DFT results

r2SCAN run on NaHSe in Ama2, orthorhombic finished: calculated Eg (direct) = 3.163 eV
HSE06 run on CuAuRb₂Se₂ in C2/m, monoclinic, +2% [100] uniaxial strain, lateral dimensions fixed finished: calculated Eg (direct) = 2.377 eV